DFT results

monoclinic lead copper oxide PbCu$_{2}$O$_{2}$ [C2/c] was studied in DFT-r2SCAN, where its hole mass 8° off the ab-plane normal equals 1.2 m0, its hole effective mass at 8 degrees from the crystallographic a direction equals 3.3 m0 and its hole effective mass along b equals 5.1 m0.

Within r2SCAN+rVV10, C14H14O2 [P-1] is found to have a hole effective mass at 8 degrees from the crystallographic a direction of 2.5 m0, a hole mass m$_{h}$ at 20 degrees from [110] of 11 m0 and a hole mass 17° off the ab-plane normal of 24 m0.